Simulation summary

- TiC (Fm-3m), P trapped at a vacancy of C, P next to 6 Ti: DFT (r2SCAN) (remark: not checked against measurements; the lowest interstitial has a host atom off its site, which may take a high barrier to reach; in the undisturbed crystal it would dissolve less, bind to vacancies more strongly and perhaps move faster) ZPE-uncorrected E_bind(P_i–vacancy) with attraction taken as positive 3.99 eV, vacancy trapping energy of interstitial phosphorus with zero-point correction (positive when trapping is favorable) 3.99 eV
- Ni (Fm-3m), bound vacancy–phosphorus pair, FM state, P 12-fold coordinated to Ni: RPBE (remark: not checked against measurements) ZPE-uncorrected E_bind(P_i–vacancy) with attraction taken as positive 3.27 eV, vacancy trapping energy of interstitial phosphorus with zero-point correction (positive when trapping is favorable) 3.32 eV
- Ti2AlC (P63/mmc), one P atom captured by the C monovacancy, P at a site neighboring 6 Ti: r2SCAN+rVV10 on rescaled r2SCAN geometries (remark: not checked against measurements) ZPE-uncorrected E_bind(P_i–vacancy) with attraction taken as positive 1.71 eV, Eb(P–vacancy) for interstitial P (positive = bound, incl. r²SCAN ZPE) 1.68 eV
- Ni3Si (Pm-3m), one P atom captured by the Ni monovacancy, P coordinated by 11 Ni and 1 Si, one Si displaced from its lattice site onto the Ni sublattice: PBEsol on rescaled r2SCAN geometries (remark: not checked against measurements; the small cell strains the interstitial, raising its energy) ZPE-uncorrected E_bind(P_i–vacancy) with attraction taken as positive 4.28 eV, Eb(P–vacancy) for interstitial P (positive = bound, incl. r²SCAN ZPE) 4.31 eV